Simulation summary

LaTaO2F4 (P63/m) by DFT-r2SCAN -> volume per atom 14.5 Å³/atom
LiSr3NbO6 (R-3c) by DFT-r2SCAN -> volume per atom 14.1 Å³/atom